DFT-HSE06 gives MgZnSeTe (R3m) a formation energy per atom of -0.90 eV atom⁻¹.
DFT-PBEsol predicts that Ga5Al2As3Sb4 (R3m, no. 160) has a formation energy per atom of -0.19 eV atom⁻¹.
PET-OMAD-S (machine-learned potential) gives ZrSHCl (R3m, no. 160) (remark: doubtful: it includes the strain energy of another functional's geometry) a formation energy per atom of -1.41 eV atom⁻¹.
PBEsol+D3(BJ) predicts that Au2CO3 (P2_1/m, no. 11) (remark: doubtful: it includes the strain energy of another functional's geometry) has a formation energy per atom of -0.41 eV atom⁻¹.